DFT results

Ru (ruthenium metal) (No. 194), cleavage through a sheet of Te on Ru sites in the (0001) plane, 3.95 Te per nm² or 1 per 4 primitive cells of the plane, neutral cell, cut between atomic planes 2.13 Å apart
functional: r²SCAN
remark: not checked against measurements
change in rigid work of separation per Te atom relative to the pure crystal: -2.55 eV
critical cleavage stress σc for rigid separation: 29.7 GPa
relative change in peak traction with respect to the pure crystal: -25.0 %